{"formula": "ordered Hf₀.₅Zr₀.₅O₂", "sg": "P1̄, #2", "xc": "r2SCAN", "valence-band separation E_v1 − E_v2 [eV]": 0.14}
{"formula": "strontium bismuth oxide (Sr₄Bi₂O)", "sg": "P2₁/m, #11", "xc": "r²SCAN+rVV10", "valence-band separation E_v1 − E_v2 [eV]": 0.08}
{"formula": "sodium dysprosium hafnium sulfide (Na₃Dy₃HfS₈)", "sg": "R3̄m, #166", "xc": "r2SCAN", "valence-band separation E_v1 − E_v2 [eV]": 0.00}
{"formula": "rubidium scandium indium chloride (RbScIn₂Cl₆)", "sg": "R3̄, #148", "xc": "r²SCAN+rVV10", "valence-band separation E_v1 − E_v2 [eV]": 0.11}
{"formula": "cesium potassium silver phosphide (CsKAgP)", "sg": "P2₁/m, #11", "xc": "r²SCAN+rVV10", "valence-band separation E_v1 − E_v2 [eV]": 0.24}
{"formula": "NaAgMgBr4", "sg": "Imma", "xc": "r²SCAN+rVV10", "valence-band separation E_v1 − E_v2 [eV]": 0.03}
{"formula": "C₂₀H₁₂Cl₂N₂", "sg": "P1̄, #2", "xc": "r²SCAN+rVV10", "valence-band separation E_v1 − E_v2 [eV]": 0.03}
{"formula": "lanthanum cobalt aluminum oxide (La₃CoAl₂O₉)", "sg": "P3̄m1, #164", "xc": "r²SCAN+U", "valence-band separation E_v1 − E_v2 [eV]": 0.00}
{"formula": "francium magnesium gold sulfide (FrMgAuS₂)", "sg": "Cmme, #67", "xc": "r²SCAN+rVV10", "valence-band separation E_v1 − E_v2 [eV]": 0.48}
{"formula": "rubidium lanthanum erbium telluride (Rb₃LaEr₂Te₆)", "sg": "C2/m, #12", "xc": "r²SCAN+rVV10", "valence-band separation E_v1 − E_v2 [eV]": 0.00}
{"formula": "TiTe3O8", "sg": "Ia-3", "xc": "r2SCAN", "valence-band separation E_v1 − E_v2 [eV]": 0.00}
{"formula": "LaGa2Br5", "sg": "C2/c", "xc": "r²SCAN+rVV10", "valence-band separation E_v1 − E_v2 [eV]": 0.00}
{"formula": "Pm₃OSF₅", "sg": "Pm, #6", "xc": "r2SCAN", "valence-band separation E_v1 − E_v2 [eV]": 0.00}
{"formula": "TiNa₂GeS₅", "sg": "Cmc2₁, #36", "xc": "r2SCAN", "valence-band separation E_v1 − E_v2 [eV]": 0.00}
{"formula": "K2PbCd2Te4", "sg": "C2/m", "xc": "r²SCAN+rVV10", "valence-band separation E_v1 − E_v2 [eV]": 0.63}
{"formula": "potassium lanthanum telluride (KLaTe₄)", "sg": "P4/nbm, #125", "xc": "r²SCAN+rVV10", "valence-band separation E_v1 − E_v2 [eV]": 0.45}